HSE06-D3(BJ)//r²SCAN+rVV10 predicts that the reaction SiH2CH3* + H* → SiH2* + CH4(g) (elimination from an adsorbed fragment; the group's CH3 leaves with the other site's H) at neighbouring atoms of two dimers in one row (Ge-SiH2CH3 and Ge-H) on Ge(001)-(2×1):H surface, apart from the reacting sites (2.56 nm² supercell) (remark: not checked against measurements; a lower path may exist; a spin crossing wasn't calculated; a state with two lone dangling bonds may have a lower, spin-polarized form) has an activation energy E$_{a}$ of 2.46 eV. rev-vdW-DF2//r²SCAN+rVV10 gives the ligand transfer F* + SiCl3(CH3) → Cl* + SiFCl2(CH3), which hands Cl to a top Li atom (originally bonded to 5 F) on LiF(100) (1.18 nm² supercell) (remark: r2SCAN+rVV10 missed its lab check on barriers; a lower path may exist) a forward activation barrier starting from the adsorbed reactant of 0.93 eV, a ΔE$_{TS}$ (relative to the separated reactants) of 0.63 eV and an E$_{TS}$ − E$_{intermediate}$ for the reverse step of 0.04 eV. RPBE//r²SCAN+rVV10 predicts that the ligand transfer F* + SOCl2 → Cl* + SOFCl, which hands Cl to a top Zr atom (originally bonded to 5 F and 3 O) on fluorinated m-ZrO$_{2}$(-111) with 18.0 F/nm² (1.33 nm² supercell) (remark: r2SCAN+rVV10 missed its lab check on barriers; a lower path may exist; the barrier may be largely the molecule's release from another site; the saddle covers only part of the step; the saddle may be that of another motion; the starting site has a lower form; the surface is metastable, as it has a lower form) has a forward activation barrier starting from the adsorbed reactant of 0.96 eV and a ΔE$_{TS}$ (relative to the separated reactants) of 1.28 eV. HSE06-D3(BJ)//r²SCAN+rVV10 predicts that the etch step (*N)2(*NH)Si(OH) + HF(g) + NH3(g) → (*N)(*NH)SiF(OH) + *NH + NH3(g) (HF breaking the Si-N back bond (to *N), with NH3 as the proton's relay) on β-Si$_{3}$N$_{4}$(0001) surface with 6.0 OH groups and 6.0 NH groups per nm² (cell area 1.50 nm²) (remark: r2SCAN+rVV10 missed its lab check on barriers; a higher saddle may lie on the way; a proton is already shared or passed in the adsorbed state; the saddle covers only a later part of the step; the surface is metastable, as it has a lower form) has an E(TS) − E(adsorbed reactants) of 1.57 eV and a maximum energy increase from any state to any later state along the reaction path, counting desorption of 1.57 eV. HSE06-D3(BJ)//r²SCAN+rVV10 predicts that the reaction H2O(g) + H* → OH* + H2(g) (exchange with a surface group; the molecule's H atom bonds to the surface group's H atom, and the rest of the molecule stays on the surface) at a surface Al atom on otherwise uncovered (10-10) surface of AlN (1.23 nm² supercell) (remark: not checked against measurements) has a surface reaction barrier from the adsorbed reactant, E$_{act}$ of 0.66 eV, an energy of the transition state above the separated reactants of -0.87 eV and an E$_{a}$,rev (from adsorbed products) of 0.45 eV. r²SCAN+rVV10 gives the reaction NH3(g) + Cl* → NH2* + HCl(g) (exchange with a surface group; the molecule's H atom bonds to the surface group's Cl atom, and the rest of the molecule stays on the surface) at a surface In atom on otherwise uncovered (11-20) surface of InN (with an H-terminated N neighbour, 1.40 nm² supercell) (remark: not checked against measurements; no saddle was found; the reference surface relaxed to a lower form; the surface rearranged as it relaxed) a surface reaction barrier from the adsorbed reactant, E$_{act}$ of 3.08 eV. r²SCAN on r²SCAN+rVV10 geometries predicts that the reaction Si-O + HBr → Si-Br + H-O of one molecule with one Si-O bond in MgSiO$_{3}$ glass (for the bond with the lowest-energy transition state found) (remark: barely checked against measurements; a learned potential made the glass; probably about 0.2 eV too low, to judge by coupled cluster on molecules; the search is unsure in glasses with a metal; the molecule may have easier ways to react; a higher saddle may lie on the way; includes the molecule's move from another atom, where it may react more easily) has an E$_{a}$ (from the molecule's lowest state next to the bond) of 0.04 eV. HSE06-D3(BJ)//r²SCAN+rVV10 gives the etch step (*Si)2SiCl2 + Br(g) → (*Si)SiBrCl2 + *Si• (Br• breaking the Si-Si back bond; once the site has reacted with 1 Cl2) on Si(100)-(2×1), with one Cl on each dimer atom (1.18 nm² cell) (remark: this method missed its lab check on barriers; includes the strain of a crowded layer; semilocal DFT tends to lower or remove radicals' barriers; the path was followed in a higher electronic state) a forward activation barrier starting from the adsorbed reactant of 0.19 eV and a reverse reaction barrier of 1.85 eV. rev-vdW-DF2//r²SCAN+rVV10 predicts that the reaction Ga-O-H* + GaMe3 → Ga-O-GaMe2* + CH4 (next cycle's ligand exchange; following O-H* + GaMe3 → O-GaMe2* + CH4 and then O-GaMe2* + H2O → O-GaMe(OH)* + CH4 and then O-GaMe(OH)* + H2O → O-Ga(OH)2* + CH4; the grafted Ga is bonded to one O and one OH of the surface) on (101)-oriented alpha-cristobalite SiO$_{2}$ with a silanol number of 4.9 OH/nm2 (all single silanols) (cell area 1.63 nm²) (remark: r2SCAN+rVV10 missed its lab check on barriers; a higher saddle may lie on the way; a lower path may exist; the starting surface has a lower form) has an E(TS) − E(adsorbed reactants) of 0.93 eV, a ΔE$_{TS}$ (vs. separated reactants) of 0.12 eV and an activation barrier for the reverse reaction, starting from the adsorbed products of 1.47 eV. HSE06-D3(BJ)//r²SCAN+rVV10 gives the etch step NF3(g) → 2 F (each on 1 Al) + NF (on 2 Al and 2 O), with the surface's Al-O formed, and Al-O parted (NF3 breaking its N-F bond) on pristine amorphous Al$_{2}$O$_{3}$ (cell area 1.11 nm²) (remark: not checked against measurements; one patch of a glass that a learned potential made) an E(TS) − E(adsorbed reactants) of 0.35 eV, a ΔE$_{TS}$ vs. isolated reactants of -0.06 eV and an E$_{a}$,rev of 3.97 eV. RPBE//r²SCAN+rVV10 predicts that the reaction AlMe2(OiPr) → AlMe(OiPr)* + Me* (dissociative adsorption) on bare Cu(111) surface (0.88 nm² supercell) (remark: r2SCAN+rVV10 missed its lab check on barriers) has a surface reaction barrier from the adsorbed reactant, E$_{act}$ of 0.48 eV, an energy of the transition state above the separated reactants of 0.83 eV, an E$_{a}$,rev of 0.23 eV and an overall reaction barrier, maximum energy rise from any state to a subsequent state of 0.83 eV. rev-vdW-DF2//r²SCAN+rVV10 predicts that the etch step (*Ge)(*Si)GeCl2 + H(g) → (*Ge)GeHCl2 + *Si• (H• breaking the Ge-Si back bond, from the Ge side; once the site has reacted with 1 Cl2) on Si$_{0.5}$Ge$_{0.5}$(100)-(2×1):Cl (one Cl per dimer atom) (at a site with one Ge that starts bonded to Cl at 2.18, Cl at 2.27, Si at 2.44 and Ge at 2.52 Å, whose 2.44 Å bond breaks, 1.22 nm² cell) (remark: r2SCAN+rVV10 missed its lab check on barriers; a lower path may exist; for an etchant aimed at that atom, though a free one may go elsewhere; includes the strain of a crowded layer; one random arrangement of the alloy; semilocal DFT tends to lower or remove radicals' barriers) has an E(TS) − E(adsorbed reactants) of 0.06 eV, a ΔE$_{TS}$ vs. isolated reactants of -0.01 eV, an E$_{a}$,rev of 1.45 eV and an effective barrier (largest energy rise from an earlier to a later state along the pathway) of 0.06 eV. r²SCAN+rVV10 gives the reaction GeH4 → GeH3* + H* (dissociative adsorption) on bare Pt(111) surface (1.07 nm² supercell) (remark: this method missed its lab check on barriers; no saddle was found) an activation energy relative to the initial point of the path of 0.00 eV. rev-vdW-DF2//r²SCAN+rVV10 gives the etch step SF6(g) → 4 F (each on 1 Si) + SF2 (on 1 C) (SF6 breaking its S-F bond) on bare 4H-SiC (11-20) slab (1.07 nm² supercell) (remark: not checked against measurements; a spin crossing wasn't calculated) a forward activation barrier starting from the adsorbed reactant of 0.06 eV, a ΔE$_{TS}$ (relative to the separated reactants) of -0.17 eV and an overall activation energy, taken as the largest climb from any state to a later one of 0.06 eV. RPBE//r²SCAN+rVV10 predicts that the reaction H* + H* → H2(g) (recombinative desorption) at neighbouring atoms of two dimers in one row (Si-H and Si-H) on H-covered Si0.25Ge0.75(001)-2×1, strained to the lattice of Si (−3.0%) (cell area 2.36 nm²) (remark: r2SCAN+rVV10 missed its lab check on barriers; its electronic state is in doubt; one random arrangement of the alloy) has an E$_{a}$ of 2.18 eV and an activation barrier for the reverse reaction, starting from the adsorbed products of 0.02 eV. r²SCAN+rVV10 gives the reaction BH3 → BH2* + H* (dissociative adsorption) on bare Co(0001) surface (0.84 nm² supercell) (remark: this method missed its lab check on barriers) a surface reaction barrier from the adsorbed reactant, E$_{act}$ of 0.29 eV, an energy of the transition state above the separated reactants of -2.12 eV and an E$_{a}$,rev of 0.22 eV.